Computed values

r2SCAN-D4//ωB97X-D3(BJ) run on gas-phase dissociative ionization e⁻ + Co(CO)2(NO)(thf) → Co(CO)(NO)(thf) + CO⁺ + 2 e⁻, thf: tetrahydrofuran (remark: not checked against measurements) finished: thermodynamic threshold energy at 0 K = 15.38 eV
ωB97M-V//ωB97X-D3(BJ) run on gas-phase dissociative electron attachment e⁻ + GaMe2(hmds) → GaMe2 + hmds⁻, hmds: bis(trimethylsilyl)amido (remark: not checked against measurements) finished: thermodynamic threshold energy at 0 K = 1.54 eV